DFT results

PBEsol with a finer k-mesh on r2SCAN+rVV10 geometries gives a ferroelectric Pca2_1 Hf0.5Zr0.5O2(111) film sandwiched between Ru(0001) electrodes under short-circuit conditions (thickness: 6 cation planes, alloy: ordered, electrodes: hcp Ru strained to the film, model: abrupt single-domain, P reference: cubic fluorite, top interface: +1/2 O per outermost cation, P direction: top to bottom) (remark: not checked against measurements; includes any change in the interface's reconstruction) an energy change from the stoichiometric interface (relative to O2 at 0 K, uncorrected) of -2.32 eV per O added.